Computed values

* In6PAs5 (space group C222): GFN1-xTB (tight binding) θD from the mean sound velocity 185.2 K
* Pt₂AgS₃ (space group P3̄m1, No. 164): TPSSh cell volume per atom 19 Å³ per atom
* Hf2Zr2Co4ZnCd (space group C2): r2SCAN meta-GGA cell volume per atom 16 Å³ per atom
* HfPdAuIn (space group Imm2, No. 44): r2SCAN meta-GGA near-Fermi-level density of states (DOS, window half-width ≈ 0.4 eV) 0.395 states/eV per atom, ω_max(Γ) of the simulation cell 154.1 cm-1
* Rb₂CaF₄ (space group I4/mmm, No. 139): DFT (PBEsol) bulk modulus B 39 GPa
* YNiGe2 (space group R-3m): r2SCAN meta-GGA crystal density 6.885 g cm⁻³, average nearest-neighbour interatomic distance 2.546 Å, unit-cell parameter a 3.969 Å, c-axis length 15.53 Å, mean distance d_avg of the 6 nearest atoms from the Ge site 2.605 Å
* PtAl₆Ge₂ (space group P6̄2m, No. 189): HSE06 hybrid DFT (remark: doubtful: it includes the strain energy of another functional's geometry) ΔHf -0.3 eV atom⁻¹
* Ba₂Ag (space group R3̄m, No. 166): r2SCAN meta-GGA (remark: doubtful: two programs disagree under PBEsol) c-axis length 23.00 Å
* In₄PAsBi₂ (space group P4̄2m, No. 111), same cell size and shape as In₄PAsSb₂: r2SCAN meta-GGA average nearest-neighbour interatomic distance 2.656 Å, mean distance d_avg of the 4 nearest atoms from the Bi site 2.827 Å
* Bi₂Sb₂SeSTe₄ (space group P2/m, No. 10): SCAN (remark: doubtful: it includes the strain energy of another functional's geometry) energy of mixing ΔE_mix (reference states: BiSbSeTe₂ and BiSbSTe₂, both in space group P2/m) 3.654 meV per atom
* CuTlO2 (space group R-3m): DFT-LDA cell volume per atom 15 Å³ per atom
* Y₂CuO₂ (space group I4/mmm, No. 139): DFT-LDA calculated Eg 0.0 eV
* Cs₂SrCl₄ (space group I4/mmm, No. 139): PBEsol+D3 directionally averaged hole effective mass (harmonic mean) 2.992 m_0, Hill-averaged shear modulus GH 9.16 GPa, modulus of elasticity (Hill average) 24.08 GPa, elastic tensor component C11 53.02 GPa, elastic tensor component C12 5.61 GPa
* NaLiV₂S₄ (space group P3̄m1, No. 164): PBEsol+DMFT calculated Eg 0.4 eV
* potassium hydrosulfide (space group P2₁/m, No. 11), under biaxial strain of -2.4% in the (001) plane: r2SCAN meta-GGA calculated smallest valence-to-conduction band gap at the same k-point 3.991 eV
* LaAgSeS (space group P3m1): r2SCAN meta-GGA (remark: without LO-TO splitting) ω_max(Γ) 296 cm-1